Q: What does rev-vdW-DF2//PBE0-D3(BJ) give for the gas-phase reaction SiI2(CH3)2 → SiI2CH2 + CH4 (remark: not checked against measurements)?
A: The reaction enthalpy at 298 K is 216.7 kJ/mol.

Q: What does ωB97M-V//ωB97X-D3(BJ) give for the homogeneous gas reaction in which MoF<sub>6</sub> and SiH(CH<sub>3</sub>)<sub>3</sub> swap ligands to yield MoHF<sub>5</sub> and SiF(CH<sub>3</sub>)<sub>3</sub> (remark: not checked against measurements)?
A: The reaction enthalpy at 298 K is -44.2 kJ/mol, the Gibbs energy of reaction at 100 °C and 1 bar is -52.9 kJ/mol, the Gibbs energy of reaction at 200 °C and 1 bar is -55.1 kJ/mol, the Gibbs energy of reaction at 300 °C and 1 bar is -57.3 kJ/mol and the Gibbs energy of reaction at 400 °C and 1 bar is -59.5 kJ/mol.